Calculated properties

We ran HSE on the (100) surface of Pb2AuI7 (P-1) (4.3 Å film) and found that its conduction band minimum below the vacuum level is 4.98 eV.
We ran r²SCAN on titanium telluride (Ti₃Te) (Pm-3m, cubic) and found that its V/N is 17.6 Å3/atom.
We ran GGA-PBEsol on neutral Va_Pb (next to 6 S) in Pb₃S₂Se (P4/mmm, tetragonal) (24-atom cell, from the pure elements) (remark: doubtful) and found that its E_form is 2.59 eV.
When the (110) face of BaSr₂Zn intermetallic (P4mm, tetragonal) (8.5 Å film) is calculated with r²SCAN, the ⟨dNN⟩ is 3.553 Å, the geometric slab thickness excluding atomic radii is 5.979 Å and the minimum atomic pair distance r_min is 3.215 Å.